DFT results

Within LAK, a Ti vacancy in a stack of monoclinic ZrO2(010) between TiN(001) electrodes with 5.5 more O per nm² (located in the electrode at a distance of 4.3 Å from interface #1, CN = 6 (N), areal concentration 9.2×10¹³ cm⁻²) (remark: one site in one model; only its sign was checked against measurements) is found to have a shift of the electron barrier (positive if the effective work function rises) of 0.02 eV. Within PBEsol, Al_N in the TiN(001)/a-HfO2/TiN(001) stack with 5.2 excess O per nm² (0.7 Å from the terminating plane of the electrode at interface 1, local bonding 1 Hf + 5 Ti, density per area 8.6×10¹³ cm⁻²) (remark: one site in one model; the defect moves or rebonds away from this site; includes another atom's leaving its site; includes a wider rearrangement of the stack; only its sign was checked against measurements) is found to have a shift of the electron barrier (positive if the effective work function rises) of -0.52 eV. Within r2SCAN, O on N's site in a stack of orthorhombic Hf0.5Zr0.5O2 between TiN(111) electrodes with 5.6 more O per nm² (located in the electrode at a distance of 3.5 Å from interface #1, CN = 6 (Ti), areal concentration 6.3×10¹³ cm⁻²) (remark: one site in one model; the oxide holds a little charge at the Fermi level; only its sign was checked against measurements) is found to have a shift of the electron barrier (positive if the effective work function rises) of -0.01 eV. Within PBEsol, interstitial N in a stack of monoclinic HfO2(010) between W(110) electrodes with 5.6 more O per nm² (1.7 Å from the outermost atomic plane of the electrode at interface 1, 9.4×10¹³ cm⁻²) (remark: one site in one model; the defect moves or rebonds away from this site; only its sign was checked against measurements) is found to have a shift of the electron barrier (positive if the effective work function rises) of 0.08 eV.